r2SCAN meta-GGA predicts that Fe<sub>2</sub>BeB<sub>2</sub> (No. 65) has a ΔE<sub>f</sub> of -0.2 eV atom⁻¹.